DFT results

Formula & Space group & Theory & Result \\
\hline
Cs$_{2}$Sr$_{2}$BiSb & #99 & r2SCAN+rVV10 & absolute value of eQV_zz/h at the bismuth nucleus 99.2 MHz; highest nuclear quadrupole resonance frequency of bismuth 16.5 MHz; Sb-site V$_{zz}$ 3.57 ×10²¹ V/m²; asymmetry parameter of the electric field gradient at Sb 0.00; absolute value of eQV_zz/h at the antimony nucleus 46.8 MHz; highest nuclear quadrupole resonance frequency of antimony 14.1 MHz \\
BaCaAuSi3 & Fmmm & DFT (r2SCAN) & absolute value of eQV_zz/h at the calcium nucleus 0.677 MHz; highest nuclear quadrupole resonance frequency of calcium 0.143 MHz \\
LaOTeS$_{2}$ & #129 & DFT (r2SCAN) & absolute value of eQV_zz/h at the oxygen nucleus 0.604 MHz; highest nuclear quadrupole resonance frequency of oxygen 0.181 MHz; Te-site V$_{zz}$ 21.3 ×10²¹ V/m²; asymmetry parameter of the electric field gradient at Te 0.00 \\
CsVSe$_{3}$ & #20 & r2SCAN+rVV10 & absolute value of eQV_zz/h at the vanadium nucleus 3.87 MHz; highest nuclear quadrupole resonance frequency of vanadium 0.793 MHz \\
CaHAt$_{2}$ & #2 & r2SCAN+rVV10 & absolute value of eQV_zz/h at the hydrogen nucleus 0.223 MHz; highest nuclear quadrupole resonance frequency of hydrogen 0.168 MHz \\
Zr2CrAl3 & P63/mmc & DFT (r2SCAN) & absolute value of eQV_zz/h at the chromium nucleus 9.16 MHz; highest nuclear quadrupole resonance frequency of chromium 4.58 MHz; Al-site V$_{zz}$ -1.54 ×10²¹ V/m²; asymmetry parameter of the electric field gradient at Al 0.07; absolute value of eQV_zz/h at the aluminum nucleus 5.48 MHz; highest nuclear quadrupole resonance frequency of aluminum 1.64 MHz \\
C$_{10}$H$_{24}$BrN$_{2}$NaO$_{5}$ & #5 & r2SCAN+rVV10 & absolute value of eQV_zz/h at the nitrogen nucleus 0.149 MHz; highest nuclear quadrupole resonance frequency of nitrogen 0.134 MHz; Br-site V$_{zz}$ 1.02 ×10²¹ V/m²; asymmetry parameter of the electric field gradient at Br 0.35; absolute value of eQV_zz/h at the bromine nucleus 7.60 MHz; highest nuclear quadrupole resonance frequency of bromine 3.88 MHz \\
Hf$_{2}$NiZn & #123 & DFT (r2SCAN) & absolute value of eQV_zz/h at the nickel nucleus 5.49 MHz; highest nuclear quadrupole resonance frequency of nickel 2.74 MHz; Zn-site V$_{zz}$ 0.85 ×10²¹ V/m²; asymmetry parameter of the electric field gradient at Zn 0.00; absolute value of eQV_zz/h at the zinc nucleus 2.50 MHz; highest nuclear quadrupole resonance frequency of zinc 0.751 MHz \\